HSE06 run on rutile (titanium(IV) oxide), Mg-vacancy pair (Mg_Ti–Va_O), charge -1, spin 1/2, about C1 symmetry, nucleus: Ti with 6 O at 1.88 to 2.02 Å, 2.93 Å from the atom with the most spin (remark: hardly checked against measurements for such a metal; much of the isotropic part may be the PAW potential's error; the orbital term is left out, and may be large) finished: principal titanium-47 hyperfine parameter closest to zero = 0.00 MHz, intermediate-magnitude principal value of the ⁴⁷Ti hyperfine tensor = 0.85 MHz, ⁴⁷Ti hyperfine matrix eigenvalue with the largest absolute value = -1.71 MHz, core-polarization contribution to the ⁴⁷Ti isotropic hyperfine coupling = 3.06 MHz